Crystal  Space group  Case  Functional  Result
tetragonal Mg$_{2}$AuIn  P4/mmm, tetragonal  Cu substitutional on Mg, 1-in-16 replacement  optB88-vdW  near-Fermi-level density of states (DOS, window half-width ≈ 0.4 eV) 0.336 states/eV per atom
trigonal triniobium octabromide  P-3m1, trigonal  -  DFT (LDA)  near-Fermi-level density of states (DOS, window half-width ≈ 0.4 eV) 0.255 states/eV per atom
monoclinic Ru$_{3}$Pt$_{4}$NiAl$_{4}$  Cm, monoclinic  Au substitutional on Pt (next to 3 Al and 5 Ru), 1-in-12 replacement  hybrid DFT (HSE06)  near-Fermi-level density of states (DOS, window half-width ≈ 0.4 eV) 0.464 states/eV per atom
cubic Li$_{2}$MgIr  P-43m, cubic  Ca substitutional on Mg (next to 4 Ir, 4 Li and 6 Mg), 1-in-8 replacement  DFT (LDA)  near-Fermi-level density of states (DOS, window half-width ≈ 0.4 eV) 0.340 states/eV per atom
hexagonal MgAu$_{2}$Ga  P6$_{3}$/mmc, hexagonal  -  vdW-DF2  near-Fermi-level density of states (DOS, window half-width ≈ 0.4 eV) 0.226 states/eV per atom
orthorhombic Hf$_{2}$BN  Cmcm, orthorhombic  -  DFT (PBEsol)  near-Fermi-level density of states (DOS, window half-width ≈ 0.4 eV) 0.276 states/eV per atom
hexagonal Mg$_{6}$CoSn$_{2}$  P-62m, hexagonal  -  hybrid DFT (HSE06)  near-Fermi-level density of states (DOS, window half-width ≈ 0.4 eV) 0.310 states/eV per atom
tetragonal MnFe$_{3}$Si$_{8}$  P4/mmm, tetragonal  As substitutional on Si (site 1 of 4), with 12.5% arsenic  DFT (LDA)  near-Fermi-level density of states (DOS, window half-width ≈ 0.4 eV) 0.468 states/eV per atom; near-E$_{F}$ spin polarization 2.94 %; net magnetic moment of the simulation cell (spin only) 0.164 μ_B; largest local spin magnetic moment μ$_{spin}$ 0.173 μ_B